Computed values

When Ta₃GeC₂ [No. 194] is calculated with r2SCAN, the mean Bader charge (Ta) is 1.62 e, the mean Bader charge (Ge) is -0.89 e and the mean Bader charge (C) is -1.99 e.
We ran r2SCAN+rVV10 on PtC6N4H12Cl2 [P-1] and found that its elastic constant (C45) is 2.5 GPa, its elastic constant (C46) is -9.1 GPa and its elastic constant (C56) is -2.3 GPa.